Computed values

Compound; Space group; System; Functional; Lowest optical phonon at the zone centre (negative if imaginary) [cm⁻¹]
Ti3MoAl2; No. 164; -; PET-OMAD-S (machine-learned potential); 134.8
Ba2Ag2HfS5; No. 12; -; PBEsol; 21.93
FeB2; No. 191; -; PET-OMat-S (machine-learned potential); 181.7
UReB3; No. 194; +2.4% uniaxial strain along [11-20], other dimensions held; r²SCAN; 118.4